First-principles data

Formula	Case	Method	Ru–N(NH3) distance [Å]	min. Ru–water bond length [Å]	Length of the longest ruthenium–water bond [Å]
[Ru(NH3)2(H2O)4]³⁺ complex in water	S = 1/2 state in an octahedral environment	B3LYP-D4/C-PCM with no outer waters	2.070	2.030	2.116